{"formula": "CsCl-type AuMg", "xc": "r²SCAN", "density of states within about 0.2 eV of the Fermi level [states/eV per atom]": 0.270, "mean Fermi velocity [10⁵ m/s]": 14.04}
{"formula": "tetragonal ZrV4Mo3", "sg": "P4/mmm", "xc": "PBEsol+SOC", "density of states within about 0.2 eV of the Fermi level [states/eV per atom]": 1.260}